DFT results

Task: estimate the r2SCAN result for NbMgF6(100) surface (space group C2/m) (outermost layer a half layer of F, subsurface 2 F and MgNb).
Answer: offset of occupied surface levels above the VB edge 0.43 eV and isotropic surface stress f (tensile positive) 0.4 N/m

Task: estimate the DD-RSH-CAM result for a H interstitial defect (H_i) in magnesium metasilicate (space group Pbca).
Answer: charge-state transition level (+/−) referenced to the VBM 6.34 eV and charge-state transition level (+/−) under the CBM 2.88 eV

Task: estimate the r2SCAN with HSE06 band edges result for substitutional Al on the Zn site (Al_Zn) in SrZnSnP2O8 (space group P-1).
Answer: charge-state transition level (+/0) referenced to the VBM 2.96 eV and donor ionization energy (+/0) 1.57 eV

Task: estimate the r2SCAN with HSE06 band edges result for Ca vacancy in Ca3Zn3Te2O12 (space group Ia-3d).
Answer: charge-state transition level (2+/+) referenced to the VBM 0.51 eV, charge-state transition level (2+/+) under the CBM 3.72 eV, charge-state transition level (−/2−) referenced to the VBM 1.74 eV and charge-state transition level (−/2−) under the CBM 2.49 eV

Task: estimate the r2SCAN+rVV10 result for the (10-14) surface of TlYTe2 (space group R-3m) (ending in Te over TlY).
Answer: isotropic surface stress f (tensile positive) 0.4 N/m

Task: estimate the r2SCAN result for Zn3BeSe4 (space group I-42m).
Answer: heat of formation -0.86 eV per atom

Q: What does HSE06 give for a defect pair of substitutional Si on the Ga site and substitutional Al on the Ga site (Si_Ga–Al_Ga) in beta-gallium sesquioxide?
A: The defect magnetic moment μ in the q = +1 state is 0 Bohr magnetons.

Task: estimate the r2SCAN+rVV10 with HSE06 band edges result for substitutional Fe on the K site (Fe_K) in K3BAs2 (space group C2/c) (Wyck. 8f, x/a = 0.2, y/b = 0.45, z/c = 0.98).
Answer: charge-state transition level (+/0) referenced to the VBM 0.41 eV, donor ionization energy (+/0) 1.69 eV, acceptor ionization energy (0/−) 1.81 eV and charge-state transition level (0/−) under the CBM 0.29 eV

Task: estimate the RPA+ on HSE06's orbitals result for vacancy-mediated N diffusion on the O sublattice in monoclinic zirconium(IV) oxide (charge state +1) (remark: this method missed its lab check).
Answer: barrier height for (1 0 0) in-plane migration 2.20 eV

Q: What does r2SCAN give for Sc3P2(100) surface (space group Pnma) (outermost layer Sc, subsurface P and Sc)?
A: The change in distance of the outermost Sc atoms from the slab midplane on relaxation is -0.10 Å.

Task: estimate the r2SCAN result for Co4UB(10-12) surface (space group P6/mmm) (outermost layer Co, subsurface CoB).
Answer: isotropic surface stress f (tensile positive) 0.8 N/m

Q: What does r2SCAN give for the (120) surface of AgCu2PS4 (space group Pmn21) (ending in CuS over Ag, S and 2 S)?
A: The surface energy per unit area is 0.23 J m-2.

Task: estimate the r2SCAN result for the (112) surface of Y2Pt3CuSi4 (space group P-4m2) (ending in PtSi over Y2PtCuSi2).
Answer: work function Φ 4.24 eV

Q: What does r2SCAN give for the (010) surface of monoclinic CuNb2O6 (space group P21/c) (ending in half a plane of Cu over O, O, Nb, O, O, Nb, O, O, Cu and O, from the bulk band edges)?
A: The CBM depth below vacuum is 5.20 eV.

Task: estimate the r2SCAN result for Sc2AsS(10-11) surface (space group R-3m) (outermost layer S, subsurface Sc).
Answer: work function Φ 4.55 eV

Task: estimate the r2SCAN+rVV10 with HSE06 band edges result for substitutional La on the Sr site (La_Sr) in CuSrSb (space group P6_3/mmc) (under the most favorable growth conditions for the defect).
Answer: ΔHf (EF = E_VBM + Eg/2) 0.78 eV

Task: estimate the r2SCAN+rVV10 with HSE06 band edges result for substitutional Sb on the Se site (Sb_Se) in BaAsSe3 (space group P2_1/c) (4e (0.36, 0.5, 0.27)) (remark: further charges may be stable).
Answer: charge-state transition level (2+/0) referenced to the VBM 0.71 eV, charge-state transition level (2+/0) under the CBM 1.70 eV, acceptor ionization energy (0/−) 1.25 eV and charge-state transition level (0/−) under the CBM 1.17 eV

Q: What does r2SCAN give for GaTi3N(010) surface (space group Cmcm) (outermost layer a half layer of Ga, subsurface 2 Ti)?
A: The change in distance of the outermost Ga atoms from the slab midplane on relaxation is 0.01 Å.

Task: estimate the HSE06 result for the (111) surface of BaBi2O6 (space group Fddd) (ending in O over Ba, from the bulk band edges).
Answer: CBM depth below vacuum 5.14 eV

Q: What does r2SCAN give for scheelite-type strontium molybdate(VI)?
A: The calculated band-gap energy is 4.16 eV.

Task: estimate the r2SCAN result for Mn4As3(20-1) surface (space group C2/m) (outermost layer a half layer of Mn, subsurface Mn and As).
Answer: work function Φ 4.08 eV

Q: What does r2SCAN give for a dilute Mn solute in L12 Pt3Ag (space group Pm-3m) (remark: it replaces Ag; with a chemical potential of -0.16 eV for the replaced atom)?
A: The solution energy relative to the elemental solute is -2.21 eV.

Q: What does r2SCAN+rVV10 with HSE06 band edges give for Se vacancy in TeSe2 (space group R-3m) (remark: further charges may be stable)?
A: The charge-state transition level (2+/0) referenced to the VBM is 0.31 eV and the charge-state transition level (2+/0) under the CBM is 0.10 eV.

Q: What does HSE06 give for Mg vacancy in beta-MgMoO4 (space group C2/m) (site 4g at 0 0.18 0) (remark: further charges may be stable)?
A: The charge-state transition level (3+/2+) referenced to the VBM is 0.62 eV, the charge-state transition level (3+/2+) under the CBM is 4.58 eV, the charge-state transition level (2+/0) referenced to the VBM is 1.17 eV, the charge-state transition level (2+/0) under the CBM is 4.02 eV, the charge-state transition level (0/2−) referenced to the VBM is 1.87 eV and the charge-state transition level (0/2−) under the CBM is 3.33 eV.